Formula  Space group  Case  Theory  Remark  Density of states within about 0.4 eV of the Fermi energy [states/eV per atom]
niobium carbide (NbC)  I4/mmm, No. 139  -  DFT (r2SCAN)  -  0.344
intermetallic NbNiAl2  I-4m2, No. 119  Ga replacing Al (Ga_Al) (site 2 of 2), 1 out of 18  DFT (r2SCAN)  -  0.771
La2Pd3PtGa3Al3  P3m1, No. 156  -  revTPSS  -  0.428
HfZrN2  C2/m  -  DFT (PBE)  -  0.319
Sn2SiGe3  P3m1, No. 156  -  DFT (PBEsol)  -  0.087
FeB-type LaSi  -  -  DFT (PBEsol)  -  0.808
Mo3ReS5Te3  Cm  -  PBE+D3(BJ)  doubtful  0.320
Zr8Nb4CN11  P-3m1, No. 164  -  LDA (VWN)  -  0.357
molybdenum nitride (MoN)  P6_3/mmc, No. 194  O replacing N (O_N), 25% O substitution  rev-vdW-DF2  -  0.585
lanthanum palladium germanide (LaPd2Ge2)  I4/mmm, No. 139  -  DFT (r2SCAN)  -  0.534
NbWS2Se2  Pm  P substituting for S (site 1 of 4), 25% P  r²SCAN+D3(BJ)  doubtful: the cells may differ in a second way, such as a distortion that only some of them made, so their differences needn't come from the stated change  0.452
SrInCdSb2  P3m1  Sn substituting for Sb (next to 1 Cd and 3 In), 25% Sn  DFT (PBEsol)  -  0.243
FeB-type HfSi  -  neutral missing Si atom (v_Si), 32-atom supercell  DFT (PBE)  -  0.416
calcium aluminum silicide (CaAl2Si2)  P-3m1, No. 164  Ga replacing Si (Ga_Si), 25% Ga substitution  PW91  -  0.221
TaSi3C4  Cm, No. 8  neutral missing Si atom (v_Si) (site 3 of 3), 24-atom supercell  optB88-vdW  doubtful: a label or description may not fit the structure that was computed  0.268
Nb2Si3C5  R3m, No. 160  -  DFT (PBEsol)  -  0.353